Computed values

According to r2SCAN, LiMgTa<sub>2</sub>O<sub>4</sub>F [P-6c2, hexagonal] (temperature: 300) has a lattice contribution to the c-axis thermal conductivity at 300 K from Boltzmann transport theory at the r2SCAN level of 3.67 W/m·K.
According to r2SCAN, NaF [Pm-3m, cubic] has a formation energy from the elements of -2.8 eV/atom. When NaF (rock-salt, Fm-3m) is measured, the formation enthalpy is -136 kcal/mol.
According to HSEsol, CsLuSnS<sub>4</sub> [P-1, triclinic] has a high-frequency relative permittivity of 4.48, a min. optical phonon freq. (Γ point) of 36 cm^-1 and a highest phonon frequency at Γ with the non-analytical term correction of 336 cm^-1.
According to HSE06, ZnMn2WN4 [P-42m] has a calculated bandgap of 2.4 eV.